gas-phase formation of BCl2I and AlClI2 from BCl3 and AlI3 via ligand exchange; r²SCAN-D4//ωB97X-D3(BJ) (remark: not checked against measurements); H(TS) − ΣH(isolated starting reactants) at 298 K for step 2 of 2 on the singlet path -4.1 kJ/mol
the gas-phase reaction AsCl2(OH) → AsCl2 + OH; ωB97M-V//PBE0-D3(BJ) (remark: not checked against measurements); bond strength as the dissociation enthalpy at T = 298 K 353.0 kJ/mol; ΔG_rxn at 298 K and 1 bar 308 kJ/mol; ΔG_rxn at 500 K and 1 bar 277 kJ/mol; ΔG_rxn at 700 K and 1 bar 246 kJ/mol
amorphous oxide with a metal composition of In:Ga:Zn = 1:3:2, In atom (bonded to 5 O; 3.94 Å from the defect) at an O vacancy (charge 0; the missing O was bonded to 3 Ga; nearest metals Ga at 1.4 Å, Ga at 1.6 Å, Ga at 3.3 Å, Zn at 3.3 Å and Zn at 3.3 Å); r2SCAN meta-GGA (remark: not checked against measurements; a learned potential made the glass; with the core hole its sign may differ); In 1s binding energy shift in the initial-state approximation, relative to the In mean in the pristine film 0.21 eV; change in the atom's initial-state In 1s binding energy on introducing the defect 0.09 eV
single adatom of Ru on a one-layer-thick WS2 sheet, unreacted on the surface; HSE06+D3(BJ)//r²SCAN+rVV10 (remark: the same calculation in r2SCAN+rVV10 missed its lab check); adatom adsorption energy vs. free atom, sign chosen so that positive means bound 2.45 eV
amorphous InGaZnO4, O atom (bonded to 2 In and 1 Zn; 2.89 Å from the defect) at an O vacancy (charge +2; the missing O was bonded to 1 In, 1 Ga and 2 Zn; nearest metals Zn at 1.9 Å, Ga at 2.1 Å, Zn at 2.5 Å, In at 3.0 Å and Ga at 3.1 Å); LAK on r²SCAN geometries (remark: such values missed their lab check; a learned potential made the glass); ¹⁷O C_Q 4.36 MHz
a free-standing (001) film of 6 cation layers cut from monoclinic (P21/c) Hf0.5Zr0.5O2, Hf and Zr in alternate planes, with 3 H2O taken up on each face per 27 Å² cell; r²SCAN+rVV10 (remark: not checked against measurements; some molecules are loosely bound and turn easily; sensitive to the arrangement of H); average bond distance d_avg on the higher-vacuum-level face for H2O coordinated by 1 cation 2.43 Å; avg. Bader charge of 1-fold cation-coordinated H2O on the slab face with higher E_vac -0.02 e
pristine Pt(111), reaction HfCl4 → HfCl3* + Cl* at a full inhibitor layer of ethanol (bound by EtOH → C2H5O* + ½ H2; 4.2 per nm²), less one molecule per cell,, 10 Pa gas pressure, 1.67 nm² cell; transition-state theory on optB88-vdW//r²SCAN+rVV10 (remark: not checked against measurements; a lower path may exist; from a constrained structure, not a true saddle; the inhibitors move aside, over an unknown barrier; the product can fall back, so it assumes a further step that takes 1 s; with estimated vibrations); log10 of the net rate per site in s⁻¹ at 150 °C, for this reaction in the absence of competing ones -8.6; log10 of the net rate per site in s⁻¹ at 250 °C, for this reaction in the absence of competing ones -6.8; log10 of the net rate per site in s⁻¹ at 350 °C, for this reaction in the absence of competing ones -6.2
acid dissociation equilibrium [In(C3H4N2)(H2O)5]³⁺ ⇌ [In(C3H4N2)(OH)(H2O)4]²⁺ + H⁺ in water, ligand, in any protonation state: pyrazole; DLPNO-CCSD(T)/CBS//B3LYP-D4 plus ωB97M-V/SMD solvation with no outer waters and a literature proton hydration energy (remark: the same calculation in ωB97M-V/SMD missed its lab check; the method's mean absolute error on like measurements is 4.4 log units; a structure keeps a stray imaginary mode); −log Ka at 25 °C -1.5
β-Ga2O3 in C2/m, W on Ga's site, on the Ga site with 6 O neighbours at a mean 2.00 Å, net spin 0 μB at charge +3 and 1 μB at charge +2; r²SCAN + one-dimensional multiphonon theory with HSE06 coupling (remark: from an extrapolated curve; other routes probably dominate; depends on where the coupling is taken; such values missed their lab check badly, and real capture can be far faster); σn(T = 300 K) for direct multiphonon capture of an electron at a defect of charge +3 1.5e-15 cm²
TS of the protolysis SiCl4(g) + CH3CH(CH3)OH(g) → SiCl3OCH(CH3)2(g) + HCl(g), on the singlet surface; ωB97X-D3(BJ); interatomic distance R(H-Cl) of the incipient bond 1.69 Å; MBO of the forming H–Cl bond 0.39
silicon-I, N_Si–O_i center, charge 0, spin 1/2, about C1 symmetry, nucleus: Si with 4 Si at 2.35 to 2.36 Å, 3.73 Å from the atom with the most spin; HSE06 hybrid DFT; ∫(ρ↑ − ρ↓) dV over the atom's Voronoi cell 0.035 electrons; s-orbital spin population in the atom's PAW sphere 0.004 electrons; local p-channel spin population (PAW-sphere projection) 0.010 electrons; integrated d spin density inside the atomic PAW sphere 0.002 electrons
fluorinated monoclinic ZrO2(-111), with 18.0 F per nm², etch step *ZrF4 + *O + HF(g) + HF(g) → *ZrF4-F + *O-H + HF(g) (HF splitting its H-F bond over ZrF4 and O, with a second HF as the proton's relay), at a site with one Zr that starts bonded to O at 1.97, O at 1.99, O at 2.24, F at 2.02, F at 2.07, F at 2.16 and F at 2.36 Å, 1.33 nm² cell; transition-state theory on HSE06-D3(BJ)//r²SCAN+rVV10 (remark: not checked against measurements; the products lie above the transition state; the surface is metastable, as it has a lower form); log10 k (k in s⁻¹, reaction from the adsorbed state, 25 °C) -8.6; log10 k (k in s⁻¹, reaction from the adsorbed state, 250 °C) 0.3; log10 k (k in s⁻¹, reaction from the adsorbed state, 600 °C) 5.0